Calculated properties

Si$_3$GeSn$_2$ (space group P3m1, trigonal) by SevenNet-0 (machine-learned potential) → E$_{form}$ 0.13 eV/atom
AlVC2 (space group R3m), (11-20) surface, 8.1 Å film by PBEsol → CBM depth below vacuum 3.90 eV
intermetallic Mg$_5$In (space group P$\bar{6}$2m, hexagonal), (10$\bar{1}$0) surface, thickness t = 19.2 Å by PBEsol → surface energy per unit area 0.79 J m⁻²
intermetallic MnFe$_2$Co$_2$ (space group Imm2, orthorhombic), (010) surface, thickness t = 3.5 Å by LDA → mean density of states in a window of roughly ±0.2 eV centred on E$_F$ 1.412 states/eV per atom, spin polarization near the Fermi level -52.57 %, largest local spin magnetic moment μ$_{spin}$ 3.318 Bohr magnetons
ordered Hf$_{0.5}$Ti$_{0.5}$O$_2$ (space group P2$_1$/m, monoclinic), neutral missing Ti atom (v$_{\mathrm{Ti}}$), simulation box of 24 atoms by r2SCAN → net spin magnetic moment per cell 2 Bohr magnetons, largest local spin magnetic moment μ$_{spin}$ 0.771 Bohr magnetons
fcc Ir (space group Fm$\bar{3}$m, cubic), neutral interstitial H atom (H$_{\mathrm{i}}$), supercell size: 27 atoms, reference: pure elements by MACE-MPA-0 (machine-learned potential) → energy of formation 0.78 eV
ordered Mg$_{0.2}$Zn$_{0.8}$S (space group R3m, rhombohedral), (11$\bar{2}$0) surface, thickness t = 3.9 Å by r2SCAN → ionisation energy 6.48 eV
MoSeTe (space group P6$_3$mc, hexagonal), nanosheet, number of layers: 4 by TPSS (remark: doubtful) → work function φ 5.51 eV
AsPS3 (space group P21/c) by PET-OMat-S+D3(BJ) (machine-learned potential) → E$_{form}$ -0.23 eV/atom
cuprostibite (Cu$_2$Sb) by PBE → mean density of states in a window of roughly ±0.4 eV centred on E$_F$ 0.314 states/eV per atom
MgCdZn$_2$Si$_2$O$_8$ (space group C2/m, monoclinic) by r2SCAN → CBM effective mass 0.33 m0
wurtzite ZnO, (10$\bar{1}$0) surface, thickness t = 8.5 Å by PW91 → surface energy per unit area 1.06 J m⁻²